Computed values

r2SCAN predicts that S3SeTh4 (Cmmm) has a formation energy of -1.96 eV/atom. r2SCAN predicts that BPt2 (P63/mmc) has a formation energy of -0.19 eV/atom. r2SCAN+rVV10 predicts that AgI2Cl4 (Imm2) has a formation energy of -0.33 eV/atom. r2SCAN gives Ba2PaIrO6 (Fm-3m) a formation energy of -2.87 eV/atom. r2SCAN predicts that YTiSbO6 (P-31c) has a formation energy of -2.84 eV/atom. r2SCAN gives Mg3Sc5 (Cmmm) a formation energy of 0.02 eV/atom. r2SCAN predicts that HfPt3Si4Y2 (P-4m2) has a formation energy of -1.08 eV/atom. r2SCAN gives V12IrAl3 (Pmmm) a formation energy of -0.28 eV/atom. r2SCAN gives GaMgNiSc (F-43m) a formation energy of -0.38 eV/atom. r2SCAN gives Ce2La3N6Pu (C2/m) a formation energy of -1.59 eV/atom. r2SCAN+rVV10 gives Ba2IrNi (R3m) a formation energy of -0.16 eV/atom. r2SCAN gives BiMg3Zn (P21/m) a formation energy of -0.12 eV/atom.